amorphous In-Zn-O with In:Zn = 1:5, Zn atom (bonded to 3 O; to 4 O without the defect; 1.90 Å from the defect) at an O vacancy with one H 2.2 Å away (charge -1; as H on metal; the missing O was bonded to 4 Zn; the metals nearest to the vacant site are Zn at 1.6 Å, Zn at 1.6 Å, Zn at 1.9 Å, Zn at 2.3 Å and Zn at 3.4 Å) by r²SCAN (remark: not checked against measurements; a learned potential made the glass; it may ionize in a larger cell; metals trap two of the electrons, and in HSE06 such forms are almost never as stable as charge +1; without the cell's charged background, about 0.2 eV higher per unit of positive charge; with the core hole its sign may differ) -> initial-state Zn 1s binding energy relative to the average for zinc in the defect-free film 0.40 eV, defect-induced initial-state shift in the Zn 1s binding energy of the same atom 0.30 eV
amorphous Ga-Zn-O with Ga:Zn = 1:2, Zn atom (bonded to 4 O; to 5 O without the defect; 2.42 Å from the defect) at an O vacancy (charge +2; the missing O was bonded to 1 Ga and 3 Zn; nearest metals Ga at 2.1 Å, Zn at 2.3 Å, Zn at 2.4 Å, Zn at 2.5 Å and Zn at 3.2 Å) by r²SCAN (remark: not checked against measurements; a learned potential made the glass; without the cell's charged background, about 0.2 eV higher per unit of positive charge; with the core hole its sign may differ) -> initial-state Zn 1s binding energy relative to the average for zinc in the defect-free film 0.18 eV, defect-induced initial-state shift in the Zn 1s binding energy of the same atom 0.70 eV